Simulation summary

## bare Cu(111), reaction Ru(EtCp)2 → C14H17Ru* + H* (by C-H scission; Ru(EtCp)2 = bis(ethylcyclopentadienyl)ruthenium) at a full inhibitor layer of methanethiol (bound by MeSH → CH3S* + ½ H2; 6.1 per nm²), less one molecule per cell,, 1.48 nm² cell
r²SCAN+rVV10 results
remark: an unconfirmed saddle; the inhibitors move aside, over an unknown barrier
reacting C-H distance at the transition state: 1.70 Å
reacting H-Cu distance at the transition state: 1.55 Å
reacting C-Cu distance at the transition state: 2.05 Å

## the reaction SiBr3N(CH3)2* → SiBr2N(CH3)2* + Br* on Si-terminated NbSi2(10-12)
RPBE//rev-vdW-DF2 results
remark: not checked against measurements
ΔE_rxn (species adsorbed separately): -1.45 eV

## the CsCl-type NiAl(110) / 4 atomic planes of bcc Mo(110) / CsCl-type NiAl(110) junction, listed from the bottom up, matched at 4:6:4 surface cells, strained by up to 2.5%, each crystal's close-packed rows turned from the last one's by 16° then 16°
r²SCAN + Landauer transport results
remark: this method missed its lab check on sharp joins of pure metals; an idealized interface
RA: 1.85 fΩ m²
mean reflection coefficient for electrons: 66.1 %
Landauer conductance per unit area: 0.3573 ×10¹⁵ S/m²

## gas-phase oxidative addition Rh(C2H4)Cp + CH3CH2I → Rh(C2H4)(C2H5)CpI
PBE0-D3(BJ)//ωB97X-D3(BJ) results
remark: the same calculation in ωB97M-V missed its lab check on activation energies; backside and radical paths weren't searched
enthalpy of the singlet transition state relative to the separated reactants at 298 K: -0.4 kJ/mol

## low-density amorphous InGaZnO4 (4.75 g/cm³), In atom (bonded to 5 O; 3.93 Å from the defect) at interstitial H (charge +1; as a hydroxyl; nearest metals In at 2.7 Å, In at 2.8 Å, Zn at 2.9 Å, In at 3.2 Å and In at 3.6 Å)
LAK on r²SCAN geometries results
remark: such values missed their lab check, which had only other elements; a learned potential made the glass; includes a lasting rearrangement of the glass
C_Q(¹¹⁵In): 220 MHz

## amorphous In-Ga-Zn-O (In:Ga:Zn = 1:3:6), O atom (bonded to 1 In, 1 Ga and 1 Zn; 2.73 Å from the defect) at interstitial H (charge +1; as a hydroxyl; nearest metals Ga at 2.4 Å, Zn at 2.4 Å, Ga at 2.6 Å, In at 2.9 Å and Ga at 3.1 Å)
r2SCAN meta-GGA results
remark: such values missed their lab check; a learned potential made the glass
oxygen-17 quadrupolar coupling C_Q: 5.45 MHz
EFG tensor asymmetry: 0.65

## slab model of the monoclinic Hf0.5Zr0.5O2 (-111) surface (P21/c, free-standing, 6 cation layers), Hf/Zr/Hf/Zr plane sequence, bare faces
r²SCAN+rVV10 results
remark: not checked against measurements
average bond length d_avg of surface O coordinated to 2 metal atoms: 1.98 Å
average Bader charge of 2-fold coordinated surface O: -1.21 e
average bond length d_avg of surface O coordinated to 3 metal atoms: 2.14 Å
average Bader charge of 3-fold coordinated surface O: -1.33 e
average bond length d_avg of surface O coordinated to 4 metal atoms: 2.19 Å
average Bader charge of 4-fold coordinated surface O: -1.36 e

## otherwise clean (110)-oriented GaAs surface, reaction CH3* + H* → CH4(g) (recombinative desorption) at two top atoms that surface each other across a trough (Ga-CH3 and As-H), lateral cell area of 1.35 nm²
r²SCAN+rVV10 results
remark: not checked against measurements
ΔE to the non-interacting products (reaction energy): -0.57 eV
surface reaction energy excluding product desorption: -0.75 eV
product desorption energy: 0.18 eV

## Ru(cyclo[C(CHCH3)CHCHCHCH])(EtCp) adsorbed on Ru(10-11)
rev-vdW-DF2 results
shortest Ru(adsorbate)–Ru(surface) bond length: 2.31 Å
d_min(C–Ru), adsorbate C to surface Ru: 2.16 Å
maximum C–C bond distance in the adsorbate: 1.52 Å
d_max(Ru-C) within the adsorbate: 2.51 Å

## free-standing (011) slab of antipolar orthorhombic (Pbca) HfO2 with 12 cation layers, indices in the a, b, c = 10.0, 5.2, 5.0 Å setting, adsorbate-free
r²SCAN+rVV10 results
remark: not checked against measurements
cation layer 1 effective coordination number (layers numbered from the surface, mean of top and bottom): 4.8
cation layer 2 effective coordination number (layers numbered from the surface, mean of top and bottom): 6.25
cation layer 3 effective coordination number (layers numbered from the surface, mean of top and bottom): 6.8
cation layer 4 effective coordination number (layers numbered from the surface, mean of top and bottom): 6.8
cation layer 5 effective coordination number (layers numbered from the surface, mean of top and bottom): 6.9
cation layer 6 effective coordination number (layers numbered from the surface, mean of top and bottom): 6.9

## α-cristobalite SiO2(101) with 4.9 single silanols per nm², O atom (in CH3O3S; bonded to S) of the adsorbed product of the step OH* + MeSO3H → O3SMe* + H2O, coverage 0.61 per nm²
HSE06 ΔSCF on r²SCAN+rVV10 geometries results
remark: not checked against measurements; the product may have lower forms
shift in oxygen 1s binding energy from that of oxygen bonded to sulfur in methanesulfonic acid vapor: -0.19 eV

## gas-phase reaction GaCl2(OiPr) → GaHCl2 + Me2CO
CCSD(T)//PBE0-D3(BJ) results
remark: not checked against measurements
ΔH^‡(298 K), single step: 122.0 kJ/mol

## Mo(CH2CHCH2)4/Mo(110)
optB88-vdW//rev-vdW-DF2 results
remark: the same calculation in rev-vdW-DF2 missed its lab check on binding energies
harmonic Gibbs free energy of adsorption at 10 Pa and 200 °C: -1.23 eV
harmonic Gibbs free energy of adsorption at 10 Pa and 300 °C: -0.97 eV
harmonic Gibbs free energy of adsorption at 10 Pa and 400 °C: -0.71 eV

## nitrogen substituting for oxygen in amorphous indium zinc oxide with In:Zn = 2:1, per-site values, averaged
r2SCAN meta-GGA results
remark: a learned potential made the glass; not checked against measurements, and a related check on crystals missed; the RPA puts such levels lower in energy
transition level ε(-/+) measured down from the CBM: 0.09 eV

## gaseous MoCl2(OEt)⁺, triplet, cation of: dichloro(ethoxo)molybdenum
ωB97X-D3(BJ) results
Mo Hirshfeld charge: 0.89 e
Hirshfeld charge per Cl atom: -0.04 e
Hirshfeld charge of the OEt ligand: 0.19 e
Hirshfeld atomic spin population of molybdenum: 1.81
per-atom Cl Hirshfeld spin population: 0.11
Hirshfeld spin population ρ_s(OEt): -0.03

## SiBr2Cl2* dissociation to SiBr2Cl* + Cl* over the hexagonal MoSi2(10-11) surface with Si termination
rev-vdW-DF2 results
remark: this method missed its lab check
energy barrier for the surface reaction from the adsorbed initial state: 0.75 eV
transition-state energy relative to the gas-phase reactant: 0.25 eV

## amorphous In-Ga-Zn-O (In:Ga:Zn = 1:4:1), O atom (bonded to 3 Ga; 3.08 Å from the defect) at interstitial H (charge -1; as a hydroxyl; nearest metals Ga at 2.4 Å, Ga at 2.5 Å, Ga at 2.9 Å, In at 3.1 Å and Ga at 3.3 Å)
r2SCAN meta-GGA results
remark: not checked against measurements; a learned potential made the glass; metals trap two of the electrons, and in HSE06 such forms are almost never as stable as charge +1; without the cell's charged background, about 0.2 eV higher per unit of positive charge; with the core hole its sign may differ
initial-state O 1s core-level shift (CLS) from the mean O binding energy in the defect-free film: -0.43 eV
initial-state ΔBE(O 1s) vs. the same atom without the defect: 0.11 eV

## Cl-for-Al substitution at the (211) twin boundary in θ-CuAl2, 1 solute atom per 0.74 nm²
DFT (PBEsol) results
remark: not checked against measurements; the solute relaxes over 1 Å off that site
min E_seg vs. substitutional solute in bulk CuAl2 (E_seg < 0: segregation favored): -0.79 eV

## Si-rich a-SiN:H with 13 at.% H (Si52N56H16 model), reaction Si-H + H2O → Si-OH + H2 of one molecule with one Si-H bond, 3 typical bonds, averaged
rev-vdW-DF2 on r²SCAN+rVV10 geometries results
remark: barely checked against measurements; the glass is a bond-switching model; probably about 0.2 eV too low, to judge by coupled cluster on molecules
relative TS energy ΔE_TS (w.r.t. the gas-phase reactant and guest-free glass): 1.40 eV
transition-state energy above the molecule's lowest state beside the bond: 1.82 eV

## gas-phase diatomic NbO dissociating to Nb + O
B2GP-PLYP-D3(BJ)//ωB97X-D3(BJ) results
remark: not checked against measurements
bond dissociation energy (BDE) at 0 K: 7.80 eV

## reaction ring-C6* → chain-C6* on Ru/Si-terminated CsCl-type RuSi(110), chain-C6: a chain of bare carbon atoms, ring-C6: a ring of bare carbon atoms
optB88-vdW//rev-vdW-DF2 results
remark: not checked against measurements; the surface itself rearranges
ΔE_rxn (species adsorbed separately): 0.30 eV

## ZrO2 glass, reaction Zr-O + NH3 → Zr-NH2 + H-O of one molecule with one Zr-O bond, attack on Zr bonded to 6 O, cleaving one typical 2.04 Å bond to O that links 3 Zr, at 106° and 142° to that bond
PBE0-D3(BJ) on r²SCAN+rVV10 geometries results
remark: a learned potential made the glass; the molecule splits at another bond first; the attacked bond doesn't fully break
computed HOMO–LUMO gap of the product cell at Γ: 5.52 eV

## isolated neutral C–Au atom pair, lowest potential curve found, separated-atom asymptote set to zero
scalar-relativistic PBE0 results
remark: not checked against measurements
potential energy of interaction with the atoms 0.5 Å apart: 746.9 eV
potential energy of interaction with the atoms 0.6 Å apart: 418.9 eV
potential energy of interaction with the atoms 0.7 Å apart: 236.9 eV
potential energy of interaction with the atoms 0.8 Å apart: 135.4 eV
potential energy of interaction with the atoms 0.9 Å apart: 78.41 eV
potential energy of interaction with the atoms 1 Å apart: 45.48 eV

## hydroxyl-terminated α-Al2O3(0001) at a bridging OH coverage of 15.3 nm⁻², surface O atom (bonded to 2 H and 2 Al; donating an H bond to I, donating 2 H bonds to O; level with the adsorbate-free surface's top heavy atom) beside reacted HI (split into I (with no bond to the surface) and H (on O)), adsorbed at an areal density of 0.73/nm²
PBEsol ΔSCF on r²SCAN+rVV10 geometries results
remark: its lab check passed, but had no case like this; other products may be lower
O 1s XPS binding energy referred to the vacuum level of the surface before adsorption and calibrated to a single measured peak: 537.41 eV
O 1s BE shift from the substrate signal: 3.07 eV

## H-passivated Si(001)-(2×1) with +3.0% biaxial in-plane strain, reaction PH3(g) + H* → PH2* + H2(g) (exchange with a surface group; the two bonds swap partners) at a surface Si atom, lateral cell area of 2.51 nm²
transition-state theory on HSE06-D3(BJ)//r²SCAN+rVV10 results
remark: not checked against measurements
log10 of the surface reaction rate constant in s⁻¹, starting from the adsorbed state, at 800 °C: 2.2

## gas-phase ion-pair dissociation e⁻ + ZrOCl → ZrO⁺ + Cl⁻ + e⁻
r²SCAN-D4//ωB97X-D3(BJ) results
remark: not checked against measurements
0 K thermochemical limit for the reaction: 8.16 eV

## gaseous C2F3⁺, triplet, cation of: trifluorovinyl radical
ωB97X-D3(BJ) results
remark: a ground state's spin is unsure
least positive Hirshfeld charge at a single F center: 0.11 e
most positive Hirshfeld charge on a single F atom: 0.14 e
least positive Hirshfeld charge at a single C center: 0.30 e
most positive Hirshfeld charge on a single C atom: 0.35 e
lowest Hirshfeld spin population among the fluorine atoms: 0.09
highest Hirshfeld atomic spin density on any F atom: 0.26

## GaAs (F-43m) with N on 6.25% of the As sites (1.4×10²¹ cm⁻³), periodic array of neutral dopants, at the undoped r2SCAN lattice, no spin-orbit coupling
HSE06 on r²SCAN geometries results
remark: not checked against measurements
L-valley energy relative to the conduction band minimum in the undoped host: 0.414 eV

## BaPt2Ga2 (P21/c), relaxed using the r2SCAN functional, b the shortest axis and a the longest
LAK + Boltzmann transport with a constant mean free path results
remark: not checked against measurements
three-axis average of the transverse orbital MR at a field-mean free path product of 100 T nm: 2.8 %
three-axis average of the transverse orbital MR at a field-mean free path product of 1000 T nm: 74 %
orbital Δρ_∥/ρ_0 averaged over three axes at Bℓ = 100 T·nm: 1.3 %
orbital Δρ_∥/ρ_0 averaged over three axes at Bℓ = 1000 T·nm: 25 %

## CoAl (Pm-3m), antiphase boundary on (110), with a shift of 1/2[1-11], after sliding sideways from the ideal structure
r2SCAN meta-GGA results
remark: this method missed its lab check
fault energy per unit area: 1241 mJ/m²

## bare (010) surface of NiSi (space group Pnma, b < a and b < c), W atom (in Cl4W; bonded to 4 Cl, and to Si and 2 Ni of the surface) of reacted WCl6 (split into Cl4W (on Ni and Si) and 2 × Cl (on Si)), adsorbed at an areal density of 0.89/nm²
r²SCAN+rVV10 results
remark: the thin slab distorts; the surface is metastable, as it has a lower form; other products may be lower
smallest bond length d(W–Cl): 2.26 Å
W-Cl bond length (max): 2.41 Å
bond length between adsorbate W and surface Si: 2.42 Å
min. W-Ni bond length (to surface): 2.63 Å
max. W-Ni bond length (adsorbate-substrate): 2.72 Å
height relative to the topmost heavy atom of the surface before adsorption: 2.2 Å

## reconstructed hydroxylated hexagonal La2O3(0001) (OH-terminated) with 5.0 OH/nm² replaced by Br, removal of one surface atom as LaBr3(g), A = 1.20 nm² per surface cell
r²SCAN+rVV10 results
remark: not checked against measurements; a rebuilt layer, which a real surface needn't reach; an upper bound
ΔE_removal at the most favorable site found, with any ligands drawn from the surface: 6.08 eV